First-principles data

[WC] FeCu2Al4 (space group I4/mmm, no. 139): density of states within about 0.2 eV of the Fermi level = 0.470 states/eV per atom
[HSE06 hybrid DFT] PtIn (space group Pm-3m, no. 221): bulk modulus = 160 GPa
[r2SCAN meta-GGA] Ga3AlSeTe5 (space group Cm, no. 8), S substituting for Se, 1 in 5: substitution energy = -0.13 eV
[r2SCAN meta-GGA] Zr6GaAl (space group P-6m2, no. 187), neutral Zr vacancy (site 1 of 2), 24-atom cell, from the pure elements: formation energy = 1.89 eV
[MS1] La2FePdO6 (space group R-3, no. 148), neutral Fe on the La site, 30-atom cell (remark: not the ground state): density of states within about 0.4 eV of the Fermi level = 0.213 states/eV per atom, spin polarisation near the Fermi level = -27.17 %, net spin moment of the cell = 11.46 μB, largest spin moment on one atom = 3.990 μB
[DFT (PBEsol)] NaCuZr2F11 (space group P-1, no. 2), neutral Ar interstitial, 30-atom cell: net spin moment of the cell = 2 μB, largest spin moment on one atom = 0.748 μB
[DFT (PBEsol)] K2NiF6 (space group Fm-3m), (111) surface, 14.0 Å film: surface energy = 0.12 J/m2
[DFT (PBEsol)] CaMgLaAg (space group P4mm) (remark: without LO-TO splitting): highest zone-center phonon = 197 cm-1
[HSEsol] scandium(III) telluride (100) surface (space group Fddd, no. 70), 6.1 Å film: ionization potential = 5.14 eV
[DFT (PBEsol)] TaPd9Sb2 (space group P4/mmm, no. 123), neutral Ta on the Sb site, 24-atom cell: density of states within about 0.4 eV of the Fermi level = 0.574 states/eV per atom
[HSE06+D3] YSI (space group Pmmn, no. 59), freestanding sheet, 2 layers: calculated band gap = 3.74 eV
[DFT (PBEsol)] Zr3Pd4 (space group R-3, no. 148), Zn substituting for Pd (site 2 of 3), 1 in 16: substitution energy = 0.92 eV
[r2SCAN meta-GGA] Ra2SrPo3 (space group P-3m1), (10-10) surface, 13.1 Å film (remark: doubtful: the cell's symmetry or starting geometry may have kept it from a lower structure): surface energy = 0.65 J/m2
[HSE06 hybrid DFT] RhCoNi2Ag2 (space group P1, no. 1): density of states within about 0.4 eV of the Fermi level = 0.360 states/eV per atom, spin polarisation near the Fermi level = -29.12 %, largest spin moment on one atom = 2.303 μB
[RS-DDH] alpha-tellurium dioxide (space group P41212, no. 92): calculated widest gap near the Fermi level = 4.604 eV, calculated gap between filled and empty levels = 4.604 eV [measured: optical gap 3.75 eV (α)]
[r2SCAN meta-GGA] K8Na3Tl13 (space group R-3m, no. 166), Sr substituting for K (12-fold site), 1 in 8: lattice constant a = 11.20 Å, lattice constant c = 22.88 Å, mean distance from the doped site to its 12 nearest neighbours = 3.717 Å, change in volume per atom = -0.817 %